Mg (space group I4/mmm) ((110)-oriented single crystal, current direction [1$\bar{1}$1], completely diffuse boundary scattering at the surfaces) was studied in r2SCAN + a Boltzmann size-effect model (remark: not checked against measurements; in this method it relaxed into a higher symmetry; the lattice has imaginary phonons at 295 K in one or more functionals), where its square-wire resistivity at 295 K (5 nm wide) equals 19.0 μΩ cm, its square-wire resistivity at 295 K (10 nm wide) equals 11.2 μΩ cm and its square-wire resistivity at 295 K (20 nm wide) equals 7.18 μΩ cm. A complex of C in an interstitial position and substitutional N (C$_{\mathrm{i}}$–N$_{\mathrm{Si}}$) in diamond cubic Si (charge -1, C1 symmetry, local vibrational mode: the 4th highest of 5) was studied in DFT-r2SCAN, where its harmonic wavenumber equals 633 cm-1 and its harmonic wavenumber (¹³C in place of ¹²C at the defect's C) equals 614 cm-1. wurtzite AlN with Ca on 16.7% of the cation sites and Ti on 16.7% of the cation sites ((0001) film at +1% biaxial strain, one quasi-random Al32Ca8Ti8N48 cell) was studied in DFT-r2SCAN (remark: not checked against measurements), where its lattice constant a equals 3.287 Å and its lattice constant c equals 5.062 Å. NO(a) → N(a) + O(a) on the Si-terminated (111) face of the C54 polymorph of TiSi$_{2}$ was studied in harmonic transition-state theory on rev-vdW-DF2 (remark: this method missed its lab check on barriers), where its log10 of the forward rate constant in s⁻¹ (200 °C) equals 12.7, its log10 of the forward rate constant in s⁻¹ (300 °C) equals 12.8, its log10 of the forward rate constant in s⁻¹ (400 °C) equals 12.9 and its log10 of the backward rate constant in s⁻¹ (300 °C, per site at unit coverages) equals -14.1. Within r2SCAN+rVV10, an unsupported (010) nanosheet comprising 6 cationic layers of orthorhombic Pbcn-Hf$_{0.5}$Zr$_{0.5}$O$_{2}$ (pristine surface, alternating planes of hafnium and zirconium, indexed using lattice parameters 4.9, 5.7 and 5.2 Å) (remark: not checked against measurements) is found to have a mean bond length of O bound to 2 cations (at the face with the lower vacuum level) of 2.02 Å, a mean Bader charge of O bound to 2 cations (at the face with the lower vacuum level) of -1.27 e, a mean bond length of O bound to 3 cations (at the face with the lower vacuum level) of 2.08 Å and a mean Bader charge of O bound to 3 cations (at the face with the lower vacuum level) of -1.32 e. the W vacancy on bcc W(310) (in a larger cell of 156 sites, ideal cut) was studied in DFT-PBEsol (remark: not checked against measurements), where its formation energy (against the bulk) equals 0.27 eV. Within ωB97X-D3(BJ), the reactant complex of the gas-phase ligand exchange Ir(acac)(CO)2 + AlH3 → IrH(CO)2 + AlH2(acac) (singlet; acac: acetylacetonate) is found to have an entropy at 298 K and 1 bar relative to the separated reactants of -140.6 J/(mol K) and a total Hirshfeld charge on the first reactant's atoms of 0.31 e. An O atom (neighbours Zn at 1.83 Å (which has 3 O), Zn at 1.92 Å (4 O), In at 2.10 Å (4 O); 3.96 Å from the defect) at an O vacancy holding one H (charge -1; as H on metal; the missing O was bonded to 3 In and 1 Zn; nearest metals Zn at 1.9 Å, In at 2.2 Å, In at 2.6 Å, In at 3.1 Å and Zn at 3.7 Å) in non-crystalline In–Ga–Zn oxide with [In]:[Ga]:[Zn] = 1:1:2 was studied in DFT-r2SCAN (remark: not checked against measurements; a learned potential made the glass; metals trap two of the electrons, and in HSE06 such forms are almost never as stable as charge +1; includes a lasting rearrangement of the glass; without the cell's charged background, about 0.2 eV higher per unit of positive charge; with the core hole its sign may differ), where its initial-state O 1s binding-energy shift (relative to its element's mean in the defect-free film) equals -0.79 eV and its initial-state O 1s binding-energy shift (relative to the same atom without the defect) equals -1.19 eV. Within r2SCAN+rVV10, a short-circuited Ir(111)/Hf$_{0.5}$Zr$_{0.5}$O$_{2}$(111)/Ir(111) capacitor with the film in the ferroelectric Pca2_1 phase (4 cation layers, ordered cation arrangement, fcc iridium pseudomorphic to the film, single ferroelectric domain, abrupt junctions, P relative to centrosymmetric cubic fluorite) (remark: not checked against measurements) is found to have a mean out-of-plane polar cation-anion offset in the bulk of 0.17 Å. Within DFT (LDA), polar orthorhombic (Pca21) Hf0.5Zr0.5O2 (clamped to the polar phase's (111) plane at -1% biaxial strain, in its own lowest orientation, one quasi-random Hf16Zr16O64 cell) (remark: not checked against measurements) is found to have an energy relative to the polar Pca21 film of 0.0 meV per formula unit. a single F atom inserted into amorphous MoN (mean across supercells, quantum tunneling not included) was studied in RPBE + harmonic transition-state theory on rescaled r2SCAN geometries and vibrations (remark: not checked against measurements; a most stable site has a host atom moved to another place, and a lower one may have been missed; for H in metallic glasses such barriers are mostly above the measured ones; a learned potential made the glass; may be off by several orders of magnitude), where its log10 of the diffusivity in m²/s (25 °C) equals -50.8, its log10 of the diffusivity in m²/s (100 °C) equals -42.0 and its log10 of the diffusivity in m²/s (400 °C) equals -26.3. An In atom (bonded to 5 O; 3.72 Å from the defect) at an O vacancy (charge 0; the missing O was bonded to 1 In and 2 Ga; nearest metals Ga at 1.5 Å, Ga at 1.7 Å, In at 2.4 Å, In at 3.2 Å and Ga at 3.6 Å) in InGaZnO$_{4}$ quenched into the amorphous state at 3 K ps⁻¹ was studied in DFT-r2SCAN (remark: such values missed their lab check, which had only other elements; a learned potential made the glass; the sign means little, as η is near 1), where its quadrupole coupling C_Q of ¹¹⁵In equals 241 MHz and its field-gradient asymmetry η equals 0.94.